DFT results

Ag2CuPt2O6 (space group C2/m, no. 12) was studied in r2SCAN, where its shortest Cu–O distance equals 1.98 Å, its shortest Pt–O distance equals 2.02 Å and its shortest Ag–O distance equals 2.09 Å.

RbTl2SF (space group P21/m) was studied in r2SCAN+SOC, where its spin splitting of the valence band equals 0.00 meV, its spin-splitting coefficient αVB equals 0.00 eV Å, its conduction-band spin splitting Δc equals 0.00 meV and its linear spin-splitting coefficient of the conduction band equals 0.00 eV Å.